formula; case; theory; shortest intermolecular H-H contact [Å]; shortest intermolecular C-C contact [Å]
solid CuTi2(OiPr)9Cl; molecular solid, P-1, 2 f.u. per primitive cell; rev-vdW-DF2; 2.25; 3.44